First-principles data

1. LaAl3Ge3 (R-3): DFT-r2SCAN formation energy -0.38 eV atom⁻¹
2. Ta12Al3BC8 (P-62m), no spin: DFT-r2SCAN formation energy -0.67 eV atom⁻¹
3. Lu$_5$NiPb$_3$ intermetallic (P-62m, #189): r2SCAN+rVV10 formation energy -0.57 eV atom⁻¹
4. Co$_4$Be$_3$Ge (cobalt beryllium germanide) (P4/mmm, #123): r2SCAN+rVV10 formation energy -0.21 eV atom⁻¹
5. CeAgSn (P63mc): DFT-r2SCAN formation energy -0.65 eV atom⁻¹
6. Y$_4$Ni$_4$Ga intermetallic (C2/m, #12): DFT-r2SCAN formation energy -0.46 eV atom⁻¹
7. Sr$_2$Au$_3$Ga$_2$ intermetallic (Cmcm, #63): DFT-r2SCAN formation energy -0.70 eV atom⁻¹
8. Mn$_{11}$Pb$_8$ intermetallic (Pnma, #62): DFT-r2SCAN formation energy 0.18 eV atom⁻¹